{"compound": "hydroxylated (101) surface of α-cristobalite SiO₂, 4.9 OH nm⁻², all single silanols", "system": "reaction O-TaCl4* + H2O → O-TaCl3(OH)* + HCl (co-reactant's ligand exchange; following O-H* + TaCl5 → O-TaCl4* + HCl; the grafted Ta is bonded to one O and one OH of the surface), 1.63 nm² supercell", "method": "r2SCAN+rVV10", "remark": "this method missed its lab check on barriers; a lower path may exist", "activation energy with respect to the adsorbed reactant [eV]": 1.04, "ΔE‡ measured from the infinitely separated reactants [eV]": -0.20, "activation energy of the reverse reaction starting from the adsorbed products [eV]": 0.17, "overall energy barrier including desorption (largest rise from any state to a later one) [eV]": 1.31}
{"compound": "sinoite (disilicon dinitride oxide)", "system": "F_O", "method": "HSE", "remark": "the carriers may be the host's own; a further charge may be stable; this method missed its lab check", "highest stable defect charge state [e]": 1}
{"compound": "Sc₄NCl₆", "space_group": "Pbam", "system": "crystal structure from r2SCAN, cell edges c, a, b in order of increasing length", "method": "LAK + Boltzmann transport with a constant mean free path", "remark": "the same calculation in r2SCAN missed its lab check; so anisotropic that a polycrystal's value can lie far from the mean; numerically unsure, as it hardly conducts in one direction", "ordinary low-field Hall coefficient RH for B ∥ a at 295 K (negative for electrons) [×10⁻¹⁰ m³/C]": -18.3, "ordinary RH at 295 K (H ∥ b, low-field limit, negative if electron-like) [×10⁻¹⁰ m³/C]": -17.8, "RH (ordinary, B → 0, B ∥ c, T = 295 K, negative if electron-like) [×10⁻¹⁰ m³/C]": 136, "ordinary RH at 295 K (low-field limit, directional average, negative if electron-like) [×10⁻¹⁰ m³/C]": 33.2}
{"compound": "Si-N bond breaking in silicon nitride (modeled by the cluster Si(NH₂)₃-NHSiH₃) by an aqueous etchant of HF plus HCl", "system": "explicit solvation by 3 extra waters, 1 molar etchant in preassociated form, associative channel", "method": "ωB97M-V/SMD//B3LYP-D4", "remark": "this method missed its lab check", "Gibbs free energy of the reactant complex relative to the separated reactants at 25 °C [kJ/mol]": -40.3, "Gibbs free energy of the first transition state (Si-F bond formation) relative to the separated reactants at 25 °C [kJ/mol]": -29.2, "free energy of intermediate 1 (adduct) at 25 °C with respect to the separated reactants [kJ/mol]": -121.9, "ΔG_TS2 relative to the free reactants (Si-O bond forming, T = 25 °C) [kJ/mol]": -67.0, "second-intermediate free energy referenced to the free reactants (adduct, 25 °C) [kJ/mol]": -75.2, "TS3 Gibbs energy vs. free reactants (2 H transfers, 25 °C) [kJ/mol]": -69.5}
{"compound": "vacuum-separated HfO₂ (001) slab containing 6 cation planes and constructed from the non-centrosymmetric orthorhombic structure (space group Pca2_1)", "system": "polar axis c, 1×2 cell, with 2 × (OH⁻ added on the positive face and H⁺ added on the negative face), doped with 1 N for O and 1 F for O per 52 Å² cell, dopants in the middle layers", "method": "r2SCAN+rVV10", "remark": "not checked against measurements", "shortest F–N distance [angstrom]": 3.28, "mean change in the vectors of bonds distant from the dopant sites [angstrom]": 0.03}
{"compound": "H transfer from HCOOH* to hfac* to form Hhfac* and HCOO* on the Ir(111) surface", "system": "Hhfac: hexafluoroacetylacetone (enol), hfac: hexafluoroacetylacetonate", "method": "r2SCAN+rVV10//rev-vdW-DF2", "remark": "the same calculation in rev-vdW-DF2 missed its lab check; a lower minimum lies just before the saddle", "reaction barrier referenced to the separately adsorbed reactants [eV]": 0.00}
{"compound": "wurtzite AlN", "space_group": "P63mc", "system": "Pt on Al's site, in its lowest form at each charge", "method": "HSE", "remark": "not checked against measurements", "minimum principal component of the elastic dipole tensor, charge state +1, Fermi level at the valence band maximum (positive for expansion) [eV]": 5.9, "intermediate principal value of the force dipole tensor (elastic dipole, positive for dilation of the crystal) in the +1 charge state, EF at the valence band top [eV]": 7.9, "largest principal value of the elastic dipole tensor in charge state +1 with the Fermi level at the VBM (positive for lattice expansion) [eV]": 7.9}
{"compound": "the gas-phase reaction B(NHtBu)3 → B(NH2)(NHtBu)2 + Me2C=CH2", "method": "ωB97M(2)//PBE0-D3(BJ)", "remark": "not checked against measurements", "one-step enthalpic barrier at 298 K [kJ/mol]": 283.9}
{"compound": "an isolated pair of neutral Te atoms", "system": "lowest electronic state found, classical scattering by the repulsive part of the potential, by centre-of-mass energy", "method": "scalar-relativistic CCSD(T)", "remark": "not checked against measurements", "transport cross-section σtr at E = 100 eV [Å²]": 5.95, "transport cross-section σtr at E = 300 eV [Å²]": 3.80}
{"compound": "amorphous Al₂O₃ film surface with an areal OH density of 7.2/nm²", "system": "reaction Mo(CO)6 → Mo(CO)5* + CO at a full inhibitor layer of methanesulfonic acid (bound by MeSO3H + OH* → CH3SO3* + H2O; 3.6 per nm²), less one molecule per cell,, 1.11 nm² surface unit cell, gas-phase pressure of 10 Pa", "method": "transition-state theory on r2SCAN+rVV10", "remark": "not checked against measurements; from a constrained structure, not a true saddle; one patch of a glass that a learned potential made; the slab has a lower form; with estimated vibrations", "log10 of the net rate per site in s⁻¹ at 150 °C, ignoring competing reactions": -13.7, "log10 of the net rate per site in s⁻¹ at 250 °C, ignoring competing reactions": -11.0, "log10 of the net rate per site in s⁻¹ at 350 °C, ignoring competing reactions": -9.2}
{"compound": "Ni segregant at the Ti-terminated Ir(111)/TiN(111) coincidence interface", "system": "1 solute per 1.02 nm², 16:13 surface unit cell match, twist angle 13.9°, TiN strain 0.8% and 0.8%", "method": "RPBE", "remark": "the same calculation in r2SCAN missed its lab check; an idealized interface, with no sites tried inside the TiN; the conductor would break within itself first", "ΔW_sep per solute atom (Rice-Wang), solute on the Ir fracture surface, negative for embrittlement [eV]": 0.02}
{"compound": "HfOsSi", "space_group": "Ima2", "system": "crystal structure from r2SCAN, cell edges c, a, b in order of increasing length", "method": "PBEsol + Boltzmann transport with a constant relaxation time", "remark": "the same calculation in r2SCAN missed its lab check on Hall coefficients for a constant mean free path; so anisotropic that a polycrystal's value can lie far from the mean", "ordinary low-field Hall coefficient RH for B ∥ a at 295 K (negative for electrons) [×10⁻¹⁰ m³/C]": 6.23, "ordinary RH at 295 K (H ∥ b, low-field limit, negative if electron-like) [×10⁻¹⁰ m³/C]": 5.25, "RH (ordinary, B → 0, B ∥ c, T = 295 K, negative if electron-like) [×10⁻¹⁰ m³/C]": -1.89, "ordinary RH at 295 K (low-field limit, directional average, negative if electron-like) [×10⁻¹⁰ m³/C]": 3.20}